DFT results

NbSc$_{2}$LiO$_{6}$ [R3], Co incorporated on the Li sublattice (Co$_\text{Li}$), 1 out of 4 by r²SCAN+rVV10 => cell spin magnetic moment 2 Bohr magnetons, highest spin magnetic moment among all atomic sites 1.994 Bohr magnetons